Compound	Space group	System	Method	Remark	Result
(110)-oriented monoclinic La₃Ga₂Ge₄ surface	No. 12	t_film = 12.0 Å	HISS	-	work function 3.53 eV
Zr2Co6B	Fm-3m	Ni substituting for Co, 1 in 24	r2SCAN meta-GGA	-	lattice constant a 7.521 Å; mean distance from the doped site to its nearest neighbour 1.971 Å; change in volume per atom -0.021 %
(10-10)-oriented rhombohedral KYTe₂ surface	No. 166	t_film = 5.1 Å	DFT-LDA	-	ionization potential 4.16 eV
(110)-oriented tetragonal ordered Ga₀.₅Al₀.₅Sb surface	No. 122	t_film = 8.7 Å	HSE06 hybrid DFT	-	electron affinity 3.86 eV
TiRu4Ge3	I4/mmm	(100) surface, 6.4 Å film	DFT (PBEsol)	-	work function 4.78 eV
monoclinic Ge₅Si₂	No. 8	neutral Si vacancy (VSi) (site 2 of 4), 42 atoms/cell	DFT-LDA	-	theoretical gap between filled and empty levels 0.000 eV
tetragonal Zr₂MoGe₂	No. 127	Hf on the Zr site (HfZr), substitution level 1/12	HSE06 hybrid DFT	-	substitution energy 0.22 eV
tetragonal ZrVN₂	No. 123	-	r2SCAN meta-GGA	-	refractive index at 589 nm 2.020; refractive index at 193 nm 2.495; extinction coefficient at 193 nm 1.464
(010)-oriented orthorhombic Ca₄AgCuN₂ surface	No. 38	t_film = 3.5 Å	optB88-vdW	doubtful: it includes the strain energy of another functional's geometry	surface energy 0.99 J/m²
Ca₂ScO₃	-	(001)-oriented film, roughly 10 Å in thickness, a {110} face of the cubic parent, outermost calcium substituted with strontium	r2SCAN meta-GGA	-	work function 3.25 eV
monoclinic CaMg₃Zn₈	No. 8	-	r2SCAN meta-GGA	-	density of states within about 0.4 eV of the Fermi level 0.284 states/eV per atom
TaNbW2Se8	P3m1	neutral Se vacancy (site 1 of 8), 36-atom cell, from the pure elements	OFR2	doubtful: it includes the strain energy of another functional's geometry	formation energy 2.49 eV